Calculated properties

## Y2InP (space group R-3m), (11-20) surface, 5.8 Å film
r2SCAN meta-GGA results
γ$_{surf}$: 1.23 J m-2

## Zr$_{2}$RuGa$_{3}$ (10$\bar{1}$0) (space group P6$_{3}$/mmc, hexagonal), 9.0 Å film
vdW-DF3-opt2 results
remark: doubtful: it includes the strain energy of another functional's geometry
γ$_{surf}$: 1.67 J m-2

## Rh$_{2}$MoO$_{6}$ (0 0 1) (space group P4$_{2}$/mnm, tetragonal), 4.5 Å film
HISS results
remark: doubtful: it includes the strain energy of another functional's geometry
γ$_{surf}$: 2.05 J m-2

## La$_{2}$Pd$_{2}$Te (1 0 0) (space group P4/mbm, tetragonal), 11.7 Å film
MACE-MPA-0 (machine-learned potential) results
γ$_{surf}$: 0.71 J m-2

## Ti$_{2}$Si (10$\bar{1}$0) (space group P6$_{3}$/mmc, hexagonal), 15.2 Å film
GGA-PBEsol results
γ$_{surf}$: 2.58 J m-2

## MgY$_{6}$Ru$_{5}$ (0 0 1) (space group Immm, orthorhombic), 7.2 Å film
MACE-MPA-0 (machine-learned potential) results
γ$_{surf}$: 1.30 J m-2

## NiSbAs (0 1 0) (space group Pmn2$_{1}$, orthorhombic), 9.8 Å film
HSE03+SOC results
remark: doubtful: it includes the strain energy of another functional's geometry
γ$_{surf}$: 1.01 J m-2

## Cu$_{5}$Zn$_{6}$ (0 1 0) (space group Immm, orthorhombic), 9.4 Å film
r2SCAN meta-GGA results
γ$_{surf}$: 1.46 J m-2

## PbSnSSe (space group R-3m), (10-10) surface, 3.6 Å film
GGA-PBEsol results
γ$_{surf}$: 0.46 J m-2

## La$_{2}$WMoC$_{3}$ (0 1 0) (space group Cm, monoclinic), 8.5 Å film
HISS results
remark: doubtful: it includes the strain energy of another functional's geometry
γ$_{surf}$: 1.64 J m-2

## MoAs (11$\bar{2}$0) (space group P$\bar{6}$m2, hexagonal), 8.3 Å film
r2SCAN meta-GGA results
γ$_{surf}$: 1.98 J m-2

## Ti$_{4}$VPd$_{3}$ (1 1 0) (space group P4/mmm, tetragonal), 8.1 Å film
HSE12 results
remark: doubtful: it includes the strain energy of another functional's geometry
γ$_{surf}$: 1.98 J m-2

## TaIrZn2 (space group I-4m2), (100) surface, 6.3 Å film
PET-OMat-S (machine-learned potential) results
γ$_{surf}$: 1.74 J m-2

## Cd$_{6}$S$_{2}$Se$_{3}$Te (10$\bar{1}$0) (space group P31m, trigonal), 12.9 Å film
Stillinger-Weber (force field) results
γ$_{surf}$: 0.81 J m-2

## UIr$_{3}$ (1 1 1) (space group Pm$\bar{3}$m, cubic), 4.6 Å film
HSEsol results
remark: doubtful: it includes the strain energy of another functional's geometry
γ$_{surf}$: 2.61 J m-2

## HfTiNbSi$_{6}$ (1 1 0) (space group Imm2, orthorhombic), 9.1 Å film
HSE06 hybrid DFT results
remark: doubtful: it includes the strain energy of another functional's geometry
γ$_{surf}$: 1.63 J m-2

## MgSc$_{4}$AgZn$_{2}$ (11$\bar{2}$0) (space group R$\bar{3}$m, rhombohedral), 7.2 Å film
HSEsol results
remark: doubtful: it includes the strain energy of another functional's geometry
γ$_{surf}$: 1.42 J m-2

## Ta$_{3}$Nb$_{4}$ (1 1 0) (space group I4/mmm, tetragonal), 9.3 Å film
SevenNet-l3i5 (machine-learned potential) results
γ$_{surf}$: 1.86 J m-2

## YScPd2 (space group P4/mmm), (110) surface, 9.5 Å film
r2SCAN meta-GGA results
γ$_{surf}$: 1.12 J m-2

## VCo$_{3}$Ga$_{2}$ (1 1 0) (space group P4/mmm, tetragonal), 3.8 Å film
r2SCAN meta-GGA results
remark: doubtful
γ$_{surf}$: 1.71 J m-2

## MgIrZn (1 1 0) (space group I4mm, tetragonal), 17.8 Å film
GGA-PBEsol results
γ$_{surf}$: 1.63 J m-2

## Nb5Cu (space group P4/mmm), (110) surface, 9.3 Å film
DFT-LDA results
remark: doubtful: it includes the strain energy of another functional's geometry
γ$_{surf}$: 2.57 J m-2

## Rb$_{2}$PdF$_{3}$Cl (1 1 0) (space group Amm2, orthorhombic), 8.9 Å film
HSE06 hybrid DFT results
γ$_{surf}$: 0.21 J m-2

## Y$_{4}$CTe$_{2}$ (0 0 1) (space group C2/m, monoclinic), 14.6 Å film
r2SCAN meta-GGA results
γ$_{surf}$: 0.54 J m-2